Computed values

When Zn₃Th₂Sb₃N₂ in #44 is calculated with DFT (r2SCAN), the density is 7.69 g/cm³, the energy above competing phases is 52 meV/atom, the cohesive energy is 4.26 eV/atom and the states at Fermi level is 0.18 per eV per atom. When Pt₂TiY in #225 is calculated with DFT (PBE), the density is 11.66 g/cm³, the energy above competing phases is 243 meV/atom, the cohesive energy is 5.99 eV/atom and the states at Fermi level is 1.11 per eV per atom. We ran DFT (r2SCAN) on SnOs₂Nd₂C in #71 and found that its density is 10.23 g/cm³ and its states at Fermi level is 0.228 per eV per atom. We ran DFT (r2SCAN) on Co₂YB₂ in #139 and found that its density is 6.45 g/cm³, its cohesive energy is 5.72 eV/atom and its states at Fermi level is 0.298 per eV per atom. We ran DFT (r2SCAN) on PbRh₂Th₂ in #127 and found that its density is 12.50 g/cm³, its energy above competing phases is -29 meV/atom, its cohesive energy is 5.99 eV/atom and its states at Fermi level is 0.62 per eV per atom. We ran r2SCAN+rVV10 on indium antimonate in #14 and found that its density is 6.86 g/cm³, its energy above competing phases is -98 meV/atom and its cohesive energy is 4.60 eV/atom. Measurements on InSbO4 (monoclinic) find a density of 6.89 g/cm³. When CdP2O6 in I-4 is calculated with DFT (LDA), the density is 3.65 g/cm³. As measured, CdP2O6 (orthorhombic, P212121) has a density of 3.88 g/cm³ (X-ray diffraction). When TiGeO₃ in #148 is calculated with rev-vdW-DF2, the density is 3.93 g/cm³ and the energy above competing phases is 42 meV/atom. When Ni2Ga2Si in P3m1 is calculated with DFT (r2SCAN), the density is 7.21 g/cm³, the energy above competing phases is 42 meV/atom, the cohesive energy is 4.31 eV/atom and the states at Fermi level is 0.22 per eV per atom. When NaGe₃P₃ in #26 is calculated with DFT (r2SCAN), the density is 3.48 g/cm³, the energy above competing phases is -20 meV/atom and the cohesive energy is 3.49 eV/atom. We ran DFT (r2SCAN) on C49 hafnium disilicide in #63 and found that its density is 8.02 g/cm³, its energy above competing phases is 10 meV/atom, its cohesive energy is 5.79 eV/atom and its states at Fermi level is 0.21 per eV per atom. Measurements on it find a density of 8.02 g/cm³. When Ru₂GdP₂ in #139 is calculated with DFT (r2SCAN), the density is 8.87 g/cm³, the cohesive energy is 5.79 eV/atom and the states at Fermi level is 0.30 per eV per atom.